crystal  symmetry  case  method  remark  result
amorphous In-Ga-Zn oxide (In:Ga:Zn = 2:1:1)  -  Zn atom (bonded to 4 O; 3.54 Å from the defect) at an O vacancy (charge 0; the missing O was bonded to 2 In, 1 Ga and 1 Zn; nearest metals Ga at 2.2 Å, Zn at 2.2 Å, In at 2.3 Å, In at 2.6 Å and In at 3.0 Å)  HSE06 on r2SCAN geometries  such values missed their lab check; a learned potential made the glass; includes a lasting rearrangement of the glass  ⁶⁷Zn quadrupole coupling constant (C_Q) 19.1 MHz
Ru  P6<sub>3</sub>/mmc  interstitial carbon paired with off-centre substitutional chlorine on the ruthenium site, 96-site cell, pair separation 4.78 Å, no common host neighbours, C with 6 and Cl with 3 Ru neighbours  PBEsol on rescaled r2SCAN geometries  not checked against measurements; may include binding to the vacancy beside Cl; the interaction reaches far, so further shells and periodic images may matter  binding energy (positive for attraction) 0.108 eV
Sc(Me-amd)3 adsorbed on Al/Sc-terminated Al3Sc(111)  -  Me-amd: N,N'-dimethylacetamidinate  rev-vdW-DF2  this method missed its lab check on binding energies  harmonic ΔG_ads at 300 °C, 10 Pa -0.39 eV; harmonic ΔG_ads at 400 °C, 10 Pa -0.02 eV
B substituting for Si at the Σ3 (112)[1-10] symmetric tilt grain boundary in diamond-cubic Si  -  Si site at 3.8 Å from the boundary plane, net charge 0, 1 solute/1.45 nm²  r2SCAN meta-GGA  not checked against measurements; its zero is rough, as the thin grains aren't like the bulk; a carrier is delocalized, so it depends on the cell's size  energy change on moving the solute from a substitutional site in bulk Si to the segregation site 0.01 eV
monolayer AlInS2Se in the α-In2Se3 structure (bottom to top: S-Al-Se-In-S)  -  reversed polarity, variable cell, referenced to the polar form with the fourfold metal below  r2SCAN+rVV10  not checked against measurements  energy relative to the polar form 126.49 meV per 5-atom cell
clean iridium (111) surface  -  ordered monolayer of the carboxylic acid C8H8O2 (R-COOH → RCOO* + ½ H2, R = benzyl), packing density 3.93 molecules/nm², 2 per supercell  optB88-vdW on rev-vdW-DF2 geometries  not checked against measurements; noisy by about 0.05 eV  bare-surface work function Φ_0 5.77 eV
hydroxylated β-Ga2O3(010), with 5.8 terminal OH and 5.8 bridging OH per nm²  -  F atom (bonded to Ga of the surface; accepting an H bond from O) of reacted HF (split into F (on Ga) and H2O (with OH from the slab, with no bond to the surface)), coverage 0.73 per nm²  HSE06 ΔSCF on r2SCAN+rVV10 geometries  its lab check passed, but had no case like this; other products may be lower  F 1s core ionization energy (relative to the vacuum level of the surface with no adsorbate, calibrated using one experimental peak) 689.34 eV
hydroxyl-covered (0001) face of hexagonal La2O3 with an areal density of 10.0 OH nm⁻²  -  reaction O-H* + O-AlMe(OiPr)* → (O)2Al(OiPr)* + CH4 (later ligand exchange; following O-H* + AlMe2(OiPr) → O-AlMe(OiPr)* + CH4; the grafted Al is bonded to one O and one OH of the surface), 1.20 nm² supercell  rev-vdW-DF2//r2SCAN+rVV10  not checked against measurements; may be largely strain  reaction energy with products at infinite separation -0.11 eV; reaction energy ΔE before by-product desorption, products adsorbed -0.26 eV; energy required to desorb the gaseous product 0.15 eV
amorphous Ga-Zn oxide (Ga:Zn = 1:5)  -  Ga atom (bonded to 4 O; 3.60 Å from the defect) at an O vacancy with one H 2.3 Å away (charge -1; as H on metal; the missing O was bonded to 2 Ga and 1 Zn; the metals nearest to the vacant site are Ga at 1.6 Å, Ga at 1.8 Å, Zn at 2.5 Å, Zn at 2.9 Å and Zn at 3.3 Å)  HSE06 on r2SCAN geometries  such values missed their lab check; a learned potential made the glass; metals trap two of the electrons, and in HSE06 such forms are almost never as stable as charge +1  ⁷¹Ga QCC (C_Q) -16.0 MHz
HfSiO4  I41/amd  Ti on Hf's site next to Y on Hf's site, charge 0, spin 1/2, about C1 symmetry, nucleus: Si with 4 O at 1.58 to 1.67 Å, 1.67 Å from the atom with the most spin  PBEsol on HSE06 geometries  -  net spin within the atom's Voronoi cell -0.003 electrons
α-Al2O3  -  vanadium substituting for Al, charge q = 0, 2S = 2  r2SCAN meta-GGA  -  on-site force constant of V along the softest direction 23.8 eV/Å²; on-site force constant of V along the intermediate principal axis 27.7 eV/Å²; on-site force constant of V along the stiffest direction 27.7 eV/Å²
stibnite (Sb2S3)  -  H_i  DD-RSH-CAM  a lower state may be missing; this method missed its lab check  E(+1/-1) - E_VBM 1.33 eV; E_CBM - E(+1/-1) 0.49 eV
amorphous In-Zn oxide (In:Zn = 1:2)  -  Zn atom (neighbours O at 1.90, 2.02 and 2.05 Å; H at 1.60 Å; nearest metal Zn at 2.92 Å; 1.6 Å from the defect) at interstitial H (charge -1; as H on metal; nearest metals Zn at 1.6 Å, In at 2.2 Å, Zn at 2.4 Å, In at 3.1 Å and Zn at 3.1 Å)  LAK on r2SCAN geometries  such values missed their lab check; a learned potential made the glass; usually not the lowest form at this charge  ⁶⁷Zn quadrupole coupling constant (C_Q) -24.0 MHz; asymmetry η_Q of the quadrupole coupling tensor 0.72
α-cristobalite SiO2(101) slab bearing 4.9 single silanols (≡Si-OH) per square nanometer of surface  -  band of the bend of OH bonded to Ru and Si (one mode per cell) at the reacting site after the step O-Ru(C5H5)* + HCOOH → O-Ru(O2CH)* + CpH (earlier: RuCp2 binds at O-H and loses Cp as CpH), 1.6 nm² surface cell  r2SCAN+rVV10  not checked against measurements; the product may have lower forms  IR intensity per cell from the dynamic dipole normal to the surface 45 km/mol
pristine monoclinic HfO2(-111)  -  surface O atom (bonded to 3 Hf, and to Si of the adsorbate; 0.5 Å below the adsorbate-free surface's top heavy atom) beside intact adsorbed SiH(NMe2)3, coverage = 0.76/nm2  r2SCAN+rVV10  -  length of the shortest oxygen–hafnium bond 2.20 Å; longest O–Hf bond 2.34 Å; surface–adsorbate O–Si bond length 1.76 Å
AlV2C  P63/mmc  Sb diffusing by the vacancy mechanism, on the Al sublattice, in a pair with one Al vacancy  optB86b-vdW on r2SCAN geometries  the same calculation in r2SCAN missed its lab check  activation energy for diffusion with a frozen-in vacancy concentration 0.32 eV